Formula  Space group  Case  Method  Remark  Result
CdSiCS  No. 156  -  DFT (PBEsol)  -  D(E) averaged from about 0.2 eV below to about 0.2 eV above EF 0.427 states/eV per atom; mean Fermi velocity ⟨vF⟩ 3.160 10⁵ m/s
WMoO6  -  2D sheet  r2SCAN+rVV10  doubtful  ionisation energy 8.58 eV
Ta3S4  No. 12  -  DFT (PBE)  -  mean atomic volume 17.5 A^3/atom
CoZn3Cr8O16  No. 21  -  PBE+U  -  maximum local spin moment 2.940 Bohr magnetons